Calculated properties

Task: estimate the r2SCAN result for Mg₂RuH₆ (Fm-3m, no. 225).
Answer: volume 8.0 Å3/atom

Q: What does SCAN give for the (110) surface of GeTe2 (I-42d) (10.3 Å film)?
A: The CBM depth below vacuum is 4.79 eV.

Q: What does r2SCAN give for a Li(Ag) center in Pd₆AgSb (P4/mmm, no. 123) (site fraction 1/4)?
A: The ΔE_sub is -0.79 eV.

Q: What does PBEsol give for a film with its surfaces parallel to the (110) planes of Mg₃RhCu₂ (about 9 Å thick, with indium in place of the outermost magnesium) (remark: doubtful)?
A: The mean density of states in a window of roughly ±0.2 eV centred on EF is 0.371 states/eV per atom.